DFT results

| Formula | Symmetry | Case | Method | Result |
|---|---|---|---|---|
| Ni2Ge | P63/mmc, no. 194 | substitutional Mn impurity at the Ge site (Mn_Ge), Mn doping level: 8.33% | PBEsol | lattice parameter along the a axis 3.977 Å; cell parameter along the c axis 4.998 Å; avg. dopant–NN distance (11 neighbors) 2.521 Å; relative variation of the volume per atom -0.050 % |
| cubic KTaO3 | - | substitutional Co impurity at the Ta site (Co_Ta), 1 out of 8 | r2SCAN | lattice parameter along the a axis 3.979 Å; avg. dopant–NN distance (6 neighbors) 1.946 Å; relative variation of the volume per atom -0.850 % |